{"formula": "aluminum nitride (AlN)", "case": "defect pair of Ga substituting for Al and Li substituting for Al, charge +1, spin 3/2, about Cs symmetry", "xc": "r²SCAN on HSE06 geometries", "total aluminum spin population [electrons]": -0.01, "total gallium spin population [electrons]": 0.00, "total lithium spin population [electrons]": 0.12, "total nitrogen spin population [electrons]": 2.89}
{"formula": "α-alumina", "sg": "R-3c", "case": "Pt substituting for Al, charge -2, spin 1/2, about C1 symmetry", "xc": "PBEsol on HSE06 geometries", "remark": "this charge is never the stable one", "total aluminum spin population [electrons]": 0.02, "total oxygen spin population [electrons]": 0.32, "total platinum spin population [electrons]": 0.65}